Simulation summary

Formula & Space group & Theory & Remark & Net magnetic moment [μB per atom] \\
\hline
RbNaAl₂GeSi & P4/nmm & r2SCAN & - & 0.00 \\
Cs₃Tl₂Br₉ & P3̄m1 & r2SCAN+rVV10 & - & 0.00 \\
HfBeBi & P4/nmm & r2SCAN+rVV10 & the magnetic order is undecided & 0.11 \\
Cs₂TaVO₆ & P2₁ & r2SCAN & - & 0.00 \\
Li₂BeSiO₄ & I4̄ & r2SCAN & - & 0.00 \\
PtBe & Pm-3m & PBE & - & 0.00 \\
HoPaAl₄ & P6/mmm & r2SCAN & 4f moments left out & 0.00 \\
BaAlSiH & P3m1 & r2SCAN & - & 0.00 \\
Lu₂AsI₂ & R3̄m & optB86b-vdW & - & 0.00 \\
Cu₂Al₂HTe₄ & P1 & r2SCAN & the magnetic order is undecided & 0.00 \\
Cs2Cu7Se6 & R32 & r2SCAN & - & 0.00 \\
LaYSiCl & P3m1 & PBE & - & 0.00 \\
Sr₂CrNpO₆ & I4/m & r2SCAN+U & - & 0.00 \\
ordered Cd₀.₂Zn₀.₈Cl₂ & P4₂/n & r2SCAN+rVV10 & - & 0.00 \\
Hg₄SF₆ & Fd3̄m & r2SCAN & - & 0.00 \\
BiCdSe2Br & Pnma & HSE06+D3 & - & 0.00 \\
Ba₂MnO₃ & C2/c & r2SCAN+U & - & 0.00 \\
AcPt₂Ge & Cmcm & LDA & - & 0.00 \\
K2PtCl6-type K₂SiH₆ & - & r2SCAN & - & 0.00 \\
CsNO2 & Cmcm & r2SCAN & - & 0.00 \\
Y₂Ni₆In & I4₁/amd & r2SCAN & - & 0.00 \\
Pt2Ga2Pb & P63/mmc & r2SCAN & - & 0.00 \\
SrSF & I4/mmm & r2SCAN & - & 0.00 \\
K₂PbP₄O₁₂ & I4̄ & r2SCAN & - & 0.00 \\
KYZnTe₃ & Cmcm & r2SCAN+rVV10 & - & 0.00 \\
SrBeSi₂N₄ & P6̄2c & r2SCAN & - & 0.00 \\
rock-salt TlBr & Fm-3m & r2SCAN & - & 0.00 \\
Pt2Ga2Ge & P63/mmc & r2SCAN & - & 0.00 \\
Li₃RhF₆ & R3 & r2SCAN & - & 0.00 \\
BaLaCuO₄ & P4/nmm & r2SCAN & - & 0.00 \\
KCaP & Pnma & r2SCAN+rVV10 & - & 0.00 \\
ordered Ba₀.₅Ca₀.₅Rh₂ & F4̄3m & PBE & - & 0.00 \\